DFT results

When LiInNb2N4 in F222, No. 22 is calculated with PBE, the volume is 11 Å³ per atom.

When an aluminum atom occupying a tin lattice site (site 2 of 2) in PbSn2C3 in P3m1, No. 156 (1-in-8 replacement) is calculated with PBEsol, the substitution energy is -0.5 eV.

When the (101) facet of ThCr2Si2-type BaNi2As2 (7.7 Å thick film) is calculated with PBE, the density of states within about 0.2 eV of the Fermi level is 0.670 states/eV per atom.

We ran PBE+D3(BJ) on the (001) facet of KO4Cl in Pnma, No. 62 (3.6 Å thick film) and found that its electron affinity is 1.8 eV.